DFT results

Q: What does r2SCAN+rVV10 give for a neutral vacant Te site in FePTe [P2_1/c] (36-atom simulation cell)?
A: The total spin moment m_s of the cell is 2 μ_B and the largest single-site spin moment (m_max) is 1.105 μ_B.

Task: estimate the PBEsol result for a Nb-for-Sn substitution in SnSrTeO6 [P312] (1 of 6 replaced) (remark: doubtful: the moment doesn't fit the electron count, so bands are partly filled on this k-mesh).
Answer: total spin moment m_s of the cell 0.777 μ_B and largest single-site spin moment (m_max) 0.180 μ_B

Q: What does PBEsol give for a Zn-for-In substitution (5-fold site) in magnesium indium oxide (Mg3In2O6) [R3m] (1 of 6 replaced)?
A: The total spin moment m_s of the cell is 1 μ_B and the largest single-site spin moment (m_max) is 0.463 μ_B.

Task: estimate the vdW-DF2 result for a neutral Ga-on-Sn antisite in Fe3GaSn2 [P6/mmm] (36-atom cell) (remark: doubtful).
Answer: total spin moment m_s of the cell 0.001 μ_B and largest single-site spin moment (m_max) 1.925 μ_B

Q: What does SOGGA give for a neutral vacant Co site (site 2 of 3) in cobalt aluminum germanide (Co6AlGe) [P4/mmm] (32-atom simulation cell) (remark: doubtful)?
A: The total spin moment m_s of the cell is 28.16 μ_B.

Q: What does r²SCAN give for a Bi-for-Pd substitution (site 2 of 2) in barium calcium palladium oxide (Ba2CaPd3O6) [Fmmm] (1 of 6 replaced)?
A: The total spin moment m_s of the cell is 1 μ_B and the largest single-site spin moment (m_max) is 0.136 μ_B.

Q: What does LDA give for a P-for-O substitution in a sheet of TlMoOCl4 (1 of 4 replaced)?
A: The total spin moment m_s of the cell is 3 μ_B and the largest single-site spin moment (m_max) is 0.861 μ_B.

Q: What does r2SCAN+rVV10 give for a Pd-for-Sc substitution in thortveitite (Sc2Si2O7) (16.7% Pd doping)?
A: The total spin moment m_s of the cell is 1 μ_B and the largest single-site spin moment (m_max) is 0.646 μ_B.

Q: What does PBEsol give for a W-for-vanadium substitution in magnesium vanadium oxide (Mg3V2O8) [Cmce] (1 of 4 replaced)?
A: The total spin moment m_s of the cell is 1 μ_B and the largest single-site spin moment (m_max) is 0.335 μ_B.

Q: What does r2SCAN+rVV10 give for an As-for-S substitution (site 2 of 3) in Cd4S3Te [R3m] (1 of 12 replaced) (remark: doubtful: the moment doesn't fit the electron count, so bands are partly filled on this k-mesh)?
A: The total spin moment m_s of the cell is 0.556 μ_B and the largest single-site spin moment (m_max) is 0.070 μ_B.

Q: What does r²SCAN give for a neutral Zr-on-V antisite in ZrVO4 [P2/c] (24-atom cell)?
A: The total spin moment m_s of the cell is 3 μ_B and the largest single-site spin moment (m_max) is 0.833 μ_B.

Task: estimate the PBEsol result for a neutral vacant Fe site in barium titanium iron oxide (Ba3TiFe2O9) [P-3m1] (30-atom simulation cell).
Answer: total spin moment m_s of the cell 9.94 μ_B and largest single-site spin moment (m_max) 2.206 μ_B

Q: What does r²SCAN give for a neutral vacant Se site (next to 2 Mg and 2 Mn) in magnesium manganese selenide (Mg2MnSe3) [Cm] (30-atom simulation cell) (remark: not the ground state)?
A: The total spin moment m_s of the cell is 25 μ_B and the largest single-site spin moment (m_max) is 4.479 μ_B.

Task: estimate the r2SCAN+rVV10 result for a Pb-for-Li substitution (site 2 of 5) in lithium tungsten oxide (Li4WO5) [P-1] (1 of 16 replaced).
Answer: total spin moment m_s of the cell 1 μ_B and largest single-site spin moment (m_max) 0.158 μ_B

Task: estimate the HSE06 result for a Hf-for-Ga substitution in wurtzite GaAs (4.17% Hf doping) (remark: doubtful).
Answer: total spin moment m_s of the cell 0.500 μ_B and largest single-site spin moment (m_max) 0.141 μ_B

Q: What does WC give for a Hg-for-Ga substitution (next to 4 As) in Al3Ga3P4As2 [P-4m2] (1 of 12 replaced) (remark: doubtful)?
A: The total spin moment m_s of the cell is 0.004 μ_B and the largest single-site spin moment (m_max) is 0.000 μ_B.

Q: What does optB88-vdW give for a neutral vacant Ge site in ZnGeN2 [R3m] (28-atom simulation cell) (remark: doubtful: the moment doesn't fit the electron count, so bands are partly filled on this k-mesh)?
A: The total spin moment m_s of the cell is 1.778 μ_B and the largest single-site spin moment (m_max) is 0.730 μ_B.

Task: estimate the r2SCAN+rVV10 result for a neutral Ge vacancy in HfFe2Ge [Fm-3m] (32-atom cell) (remark: doubtful: the moment doesn't fit the electron count, so bands are partly filled on this k-mesh).
Answer: total spin moment m_s of the cell 26.8 μ_B and largest single-site spin moment (m_max) 2.579 μ_B

Q: What does PBEsol give for a neutral vacant Pd site in potassium palladium fluoride (K2PdF4) [P4/mmm] (28-atom simulation cell)?
A: The total spin moment m_s of the cell is 0.000 μ_B and the largest single-site spin moment (m_max) is 0.188 μ_B.

Q: What does PBEsol+U give for a S-for-O substitution (4-fold site) in Co4B6O13 [I-43m] (1 of 26 replaced) (remark: not the ground state)?
A: The total spin moment m_s of the cell is 24 μ_B and the largest single-site spin moment (m_max) is 2.714 μ_B.

Q: What does r²SCAN give for Er substituting for Y in Y2C3N6 [C2/m] (25% Er)?
A: The total spin moment m_s of the cell is 3 μ_B and the largest single-site spin moment (m_max) is 2.953 μ_B.

Task: estimate the PBEsol+SOC result for an Au-for-Mg substitution in MgCN2 [P6_3/mmc] (1 of 18 replaced).
Answer: total spin moment m_s of the cell 0.987 μ_B, largest single-site spin moment (m_max) 0.377 μ_B and maximum magnitude of the site-projected orbital moment 0.148 μ_B

Q: What does PBEsol give for Bi substituting for Sr in tetragonal SrTiO3 [I4/mcm] (1 in 8) (remark: doubtful)?
A: The total spin moment m_s of the cell is 0.300 μ_B and the largest single-site spin moment (m_max) is 0.036 μ_B.

Task: estimate the optPBE-vdW result for a Pd-for-Cu substitution in 3R-CuLaO2 (1 of 8 replaced).
Answer: total spin moment m_s of the cell 1 μ_B and largest single-site spin moment (m_max) 0.518 μ_B

Q: What does r²SCAN give for a neutral vacant Te site in NbK3SeTe3 [R3m] (32-atom simulation cell)?
A: The total spin moment m_s of the cell is 1.998 μ_B and the largest single-site spin moment (m_max) is 1.320 μ_B.

Task: estimate the r2SCAN+D3(BJ) result for a P-for-O substitution (site 1 of 2) in calcium molybdenum oxide (Ca3MoO6) [R-3] (1 of 24 replaced).
Answer: total spin moment m_s of the cell 1 μ_B and largest single-site spin moment (m_max) 0.500 μ_B

Q: What does LDA give for a Fe-for-Mn substitution in manganese oxide (MnO) [R-3m] ((0001)-oriented, in-plane biaxial strain of -3.6%, 1 of 14 sites doped)?
A: The total spin moment m_s of the cell is 1 μ_B and the largest single-site spin moment (m_max) is 4.530 μ_B.

Q: What does PBEsol+D3(BJ) give for a neutral vacant Al site (site 2 of 2) in indium aluminum nitride (In2AlN3) [R3] (24-atom simulation cell) (remark: doubtful: the moment doesn't fit the electron count, so bands are partly filled on this k-mesh)?
A: The total spin moment m_s of the cell is 2.88 μ_B and the largest single-site spin moment (m_max) is 0.652 μ_B.

Q: What does HSEsol give for an Er-for-Hf substitution (site 2 of 2) in titanium hafnium niobium oxide (TiHf2NbO8) [Pmm2] (1 of 4 replaced)?
A: The total spin moment m_s of the cell is 2.223 μ_B and the largest single-site spin moment (m_max) is 2.959 μ_B.

Task: estimate the r²SCAN result for a neutral vacant Rb site (7-fold site) in rubidium lithium vanadium oxide (Rb2LiVO4) [Cmc2_1] (32-atom simulation cell).
Answer: total spin moment m_s of the cell 1 μ_B and largest single-site spin moment (m_max) 0.133 μ_B

Task: estimate the r²SCAN result for a Pb-for-Sb substitution in a sheet of CoSb2O3Br2 (25% Pb doping) (remark: not the ground state).
Answer: total spin moment m_s of the cell 7 μ_B and largest single-site spin moment (m_max) 2.773 μ_B

Q: What does AM05 give for Co substituting for Ge in stannite Cu2ZnGeS4 [I-42m] (1 in 4) (remark: doubtful: the moment doesn't fit the electron count, so bands are partly filled on this k-mesh)?
A: The total spin moment m_s of the cell is 2.194 μ_B and the largest single-site spin moment (m_max) is 1.686 μ_B.